We ran PBE on Ba2PbTiO6 (Fm-3m) and found that its calculated smallest direct gap is 1.432 eV.
We ran PBEsol on cubic Ba2BiTaO6 (Fm-3m) and found that its energy relative to the C2/m structure is 18.07 meV/atom.